DFT results

At the r2SCAN level, substitutional Co on the Ru site (Co_{Ru}) (next to 4 Mo, 4 Ni and 4 Ru) in orthorhombic MoRu4Ni3 in Pmm2 (1/16 substitution) shows a N(E) within ~0.4 eV of EF of 1.150 states/eV per atom. According to PBEsol, substitutional O on the F site (O_{F}) (site 2 of 5) in triclinic BaAgF5 in P-1 (1/20 substitution) has a total spin magnetic moment of the cell of 1 Bohr magnetons and a largest on-site spin moment of 0.788 Bohr magnetons. According to HSE06, a neutral Pt-on-La antisite (Pt_{La}) (next to 2 Pt, 1 S and 3 Se) in triclinic La6PtSe3S2 in P-1 (36-atom simulation cell, with respect to the elemental phases) (remark: doubtful: it includes the strain energy of another functional's geometry) has an E_form of 2.34 eV. At the r²SCAN+SOC level, the (10-10) trigonal PdPtSb2 surface in P-3m1 (slab thickness = 3.6 Å) shows a N(E) within ~0.2 eV of EF of 0.912 states/eV per atom. According to r²SCAN+D3(BJ), substitutional P on the S site (P_{S}) (site 4 of 4) in triclinic Pt5S4Se3Te3 in P1 (1/8 substitution) has an energy of substitution of 0.49 eV. At the r2SCAN level, the neutral Mn vacancy (V_{Mn}) in monoclinic H2MnSeO5 in C2/c (36-atom simulation cell) (remark: not the ground state) shows an average outward movement of the atoms coordinating the defect site of 0.139 angstrom and a greatest distance moved by any host atom of 0.381 angstrom. At the PBEsol level, the (100) B19 MoRh surface (slab thickness = 6.6 Å) shows an average nearest-neighbor distance of 2.625 angstrom, a separation of the film's two opposite outermost atomic planes of 4.292 angstrom and a separation of the closest pair of atoms of 2.609 angstrom. At the MACE-MPA-0 (machine-learned potential) level, the (110) monoclinic Ta3Nb2W5 surface in P2/m (slab thickness = 7.1 Å) shows a surface energy of 3.08 J m⁻². According to PBEsol, the (0001) trigonal Co2Si3 surface in P-3m1 (slab thickness = 9.3 Å) (remark: doubtful: a missing or small moment may come from starting with too little spin, or none) has a surface energy of 1.77 J m⁻². At the r2SCAN level, the (110) tetragonal TiAgAl2 surface in P4mm (slab thickness = 6.3 Å) shows a N(E) within ~0.2 eV of EF of 0.612 states/eV per atom. According to r2SCAN, substitutional Sr on the Hf site (Sr_{Hf}) in tetragonal Hf2Ge in I4/mcm (1/16 substitution) has an a-axis lattice constant of 6.663 angstrom, a c lattice constant of 5.342 angstrom, an average distance from the dopant site to its 15 nearest neighbors of 3.293 angstrom and a volumetric strain based on volume per atom of 2.928 %. According to PBEsol, hexagonal Hf2Cr3Ir in P63/mmc has a N(E) within ~0.4 eV of EF of 0.932 states/eV per atom, a G_Hill of 83.44 GPa, a Young's modulus (Voigt–Reuss–Hill average) of 223.1 GPa, a c11 of 323.7 GPa, a c12 of 186.6 GPa and a c13 of 166.1 GPa.